Computed values

DFT (r2SCAN) gives a neutral S vacancy in SrPm4S5 in R-3m (remark: 4f moments left out) a change in net magnetic moment per vacancy of 0.00 Bohr magnetons.
DFT (r2SCAN) gives the neutral point defect V_Fe in intermetallic Fe2Ni3 in C2/m a change in net magnetic moment per vacancy of -2.59 Bohr magnetons.
DFT (r2SCAN) gives the neutral point defect Vac_O in strontium vanadium oxide Sr8V6O19 in C2/m a change in net magnetic moment per vacancy of -2 Bohr magnetons.
DFT (r2SCAN) predicts that the neutral point defect V_Sr in Sr3OTe2 in Pnma has a change in net magnetic moment per vacancy of 0.45 Bohr magnetons.
DFT (r2SCAN) predicts that the neutral point defect V_Al in aluminum hafnium nitride Al2Hf5N3 in R-3m has a change in net magnetic moment per vacancy of 0.00 Bohr magnetons.
DFT (r2SCAN) gives a neutral Pt vacancy in Pt3Cd2Ga in R-3m a change in net magnetic moment per vacancy of 0.00 Bohr magnetons.
DFT (r2SCAN) predicts that the neutral point defect V_Al in silver gallium aluminum sulfide Ag2GaAlS4 in I-4 has a change in net magnetic moment per vacancy of 1 Bohr magnetons.
r2SCAN+rVV10 predicts that the neutral point defect V_Sb in CsSbSe2 in P21/c has a change in net magnetic moment per vacancy of 1 Bohr magnetons.